Task: estimate the r²SCAN result for cubic Cd2TiO4 [Fd-3m].
Answer: calculated minimum direct band gap 2.94 eV

Task: estimate the HSE06 result for orthorhombic Na5NbS4Cl2 [Amm2].
Answer: calculated minimum direct band gap 3.23 eV and bandgap calculated with spin–orbit coupling (SOC) 3.20 eV

Task: estimate the r2SCAN+rVV10 result for monoclinic Ca3Cu2Br8 [C2/m].
Answer: calculated minimum direct band gap 2.72 eV

Q: What does HSE06 give for beta-Ba(OH)2?
A: The calculated minimum direct band gap is 6.33 eV and the bandgap calculated with spin–orbit coupling (SOC) is 6.33 eV.

Q: What does HSE06 give for cubic Cs2TlYF6 [Fm-3m]?
A: The calculated minimum direct band gap is 6.30 eV, the bandgap calculated with spin–orbit coupling (SOC) is 5.77 eV and the calculated smallest direct gap including spin–orbit coupling (SOC) is 5.90 eV.

Q: What does HSE06 give for orthorhombic CaAlB3O7 [Cmme]?
A: The calculated minimum direct band gap is 7.26 eV and the bandgap calculated with spin–orbit coupling (SOC) is 7.26 eV.

Q: What does r2SCAN+rVV10 give for rhombohedral Li3Tl3HgBr8 [R-3m]?
A: The calculated minimum direct band gap is 2.11 eV and the bandgap calculated with spin–orbit coupling (SOC) is 1.85 eV.

Task: estimate the HSE06 result for rhombohedral Rb3VTeSe3 [R3m].
Answer: calculated minimum direct band gap 2.06 eV, bandgap calculated with spin–orbit coupling (SOC) 1.93 eV and calculated smallest direct gap including spin–orbit coupling (SOC) 1.93 eV

Task: estimate the HSE06 result for trigonal Sr3ZnGe2O8 [P-3m1].
Answer: calculated minimum direct band gap 5.22 eV and bandgap calculated with spin–orbit coupling (SOC) 5.14 eV

Task: estimate the r2SCAN+rVV10 result for SnSb2O3Br2 [P21/m].
Answer: calculated minimum direct band gap 2.61 eV and bandgap calculated with spin–orbit coupling (SOC) 2.56 eV

Q: What does HSE06 give for orthorhombic La2TiVN5 [Cmc21]?
A: The calculated minimum direct band gap is 1.65 eV and the bandgap calculated with spin–orbit coupling (SOC) is 1.59 eV.

Task: estimate the HSE06 result for PbAl2Ti2O8 [P-3].
Answer: calculated minimum direct band gap 5.71 eV, bandgap calculated with spin–orbit coupling (SOC) 5.17 eV and calculated smallest direct gap including spin–orbit coupling (SOC) 5.25 eV

Q: What does HSE06 give for rhombohedral Cs3Tl3CdBr8 [R-3m]?
A: The calculated minimum direct band gap is 4.12 eV, the bandgap calculated with spin–orbit coupling (SOC) is 3.84 eV and the calculated smallest direct gap including spin–orbit coupling (SOC) is 3.84 eV.

Q: What does HSE06 give for monoclinic Li3LaY2Te6 [C2/m]?
A: The calculated minimum direct band gap is 2.20 eV, the bandgap calculated with spin–orbit coupling (SOC) is 1.31 eV and the calculated smallest direct gap including spin–orbit coupling (SOC) is 2.08 eV.

Task: estimate the HSE06 result for orthorhombic Ce5C2Br9 [Pnma].
Answer: calculated minimum direct band gap 2.64 eV

Q: What does HSE06 give for triclinic Fe3CrV2(PO4)6 [P1]?
A: The calculated minimum direct band gap is 3.24 eV.

Task: estimate the GW (G0W0@r2SCAN) result for tetragonal Zr2Pt2GaSb [I-42d].
Answer: calculated minimum direct band gap 1.35 eV, spectral weight of the quasiparticle peak at the VBM 0.77, QP weight at the CBM 0.77, bandgap calculated with spin–orbit coupling (SOC) 1.22 eV and calculated smallest direct gap including spin–orbit coupling (SOC) 1.22 eV

Task: estimate the r2SCAN+rVV10 result for triclinic C18H14MnN8O4 [P-1].
Answer: calculated minimum direct band gap 2.46 eV

Q: What does HSE06 give for tetragonal Bi2MoO6 [I-42m]?
A: The calculated minimum direct band gap is 3.93 eV, the bandgap calculated with spin–orbit coupling (SOC) is 3.27 eV and the calculated smallest direct gap including spin–orbit coupling (SOC) is 3.30 eV.
As measured, Bi2MoO6 (Pca21) has a band gap of 2.7 eV (direct, approximate).

Q: What does HSE06 give for PbFCl-type PrOCl [P4/nmm] (remark: 4f levels left out)?
A: The calculated minimum direct band gap is 5.99 eV.

Task: estimate the r²SCAN result for Ti2FeNiBi2 [I-42d].
Answer: calculated minimum direct band gap 0.45 eV and bandgap calculated with spin–orbit coupling (SOC) 0.21 eV

Task: estimate the HSE06 result for tetragonal Sr3SnTe4 [P4/mmm].
Answer: calculated minimum direct band gap 1.18 eV, bandgap calculated with spin–orbit coupling (SOC) 1.04 eV and calculated smallest direct gap including spin–orbit coupling (SOC) 1.04 eV

Task: estimate the HSE06 result for monoclinic Rb2BaAs2O6 [C2/m].
Answer: calculated minimum direct band gap 5.24 eV and bandgap calculated with spin–orbit coupling (SOC) 5.24 eV

Q: What does HSE06 give for LaWB4 [Pbam]?
A: The calculated minimum direct band gap is 0.50 eV, the bandgap calculated with spin–orbit coupling (SOC) is 0.42 eV and the calculated smallest direct gap including spin–orbit coupling (SOC) is 0.52 eV.